Simulation summary

r²SCAN-L run on PtRu2W in P4/mmm, neutral antisite Ru on the Pt sublattice, 32-atom cell, chemical potentials of the pure elements (remark: doubtful: it includes the strain energy of another functional's geometry) finished: energy of formation = 0.39 eV
LDA run on ZnCd6MgSe8 in P-42m, neutral Cd vacancy (site 2 of 3), 32-atom cell, chemical potentials of the pure elements (remark: doubtful: it includes the strain energy of another functional's geometry) finished: energy of formation = 3.63 eV